We ran r2SCAN+rVV10 on monoclinic PtAuSe$_4$ (C2/m) and found that its interband ε2 (3 eV) is 10 and its interband ε2 (5 eV) is 5.2.

When orthorhombic WIr$_3$ (Pmmn) is calculated with r²SCAN, the electrons per atom (filled shells, W 5d) is 4.9, the band centre from the Fermi level (filled shells, W 5d) is -3.89 eV, the electrons per atom (filled shells, Ir 5d) is 7.8 and the band centre from the Fermi level (filled shells, Ir 5d) is -4.08 eV.

We ran r²SCAN on monoclinic Cu$_4$AuAl (C2/m) and found that its volume is 13 Å³/atom.

When monoclinic Pd$_8$Si$_2$Bi (C2/m) is calculated with r²SCAN, the absorption of a small sphere in water (400 to 700 nm) is 19 μm²/μm³ and the absorption of a small sphere in water (700 to 1350 nm) is 5.7 μm²/μm³.

When monoclinic PbPaF$_7$ (P2$_1$/m) is calculated with r²SCAN, the electrons per atom (filled shells, Pb 6s) is 1.9, the band centre from the valence band top (filled shells, Pb 6s) is -3.81 eV, the electrons per atom (filled shells, Pb 6p) is 0.6, the band centre from the valence band top (filled shells, Pb 6p) is -3.24 eV, the electrons per atom (filled shells, Pa 6d) is 1.3 and the band centre from the valence band top (filled shells, Pa 6d) is -3.45 eV.

We ran r2SCAN+rVV10 on monoclinic Ba$_2$CaP$_2$ (P2$_1$/c) and found that its elastic constant (C46) is 1.3 GPa.

We ran r²SCAN on monoclinic Rh$_4$Sn$_3$Sb (Pm) and found that its shear modulus is 49.5 GPa, its Young's modulus is 133 GPa, its Poisson ratio is 0.34, its density is 9.91 g/cm³, its hydrostatic bulk modulus is 131 GPa and its universal anisotropy index is 2.3.

When monoclinic Ga$_2$Al$_2$GeO$_8$ (C2/m) is calculated with r²SCAN, the field gradient Vzz (Ga) is 1.66 ×10²¹ V/m², the field gradient's asymmetry (Ga) is 0.35, the quadrupole coupling size (Ga) is 6.87 MHz, the highest NQR line (Ga) is 3.50 MHz, the field gradient Vzz (Al) is -0.80 ×10²¹ V/m² and the field gradient's asymmetry (Al) is 0.72.